DFT results

hexagonal magnesium copper phosphide (MgCuP) (P$\bar{6}$2m) / optB86b-vdW / density of states within about 0.2 eV of the Fermi energy: 0.031 states/eV per atom
gadolinium platinum silicide (GdPtSi), (110)-cut slab, approximately 7 Å thick, with Pd on the outermost Pt sites / GGA-PBEsol / density of states within about 0.2 eV of the Fermi energy: 0.716 states/eV per atom / spin polarisation near the Fermi level: -3.86 % / largest local spin magnetic moment μ$_{spin}$: 6.994 Bohr magnetons